DFT results

cubic AgCdHfPd (F-43m) | PBEsol | density of electronic states g(E) within roughly 0.2 eV on either side of the Fermi level: 0.634 states/eV per atom | average electron speed at the Fermi level: 4.652 10⁵ m/s | Hill shear modulus: 35.35 GPa | E_Hill: 97.92 GPa | elastic stiffness constant C11: 157.9 GPa | elastic stiffness constant C12: 133.8 GPa
cubic Ag3Pt (Pm-3m), at p = 8 GPa | WC | density of electronic states g(E) within roughly 0.2 eV on either side of the Fermi level: 0.299 states/eV per atom | average electron speed at the Fermi level: 8.159 10⁵ m/s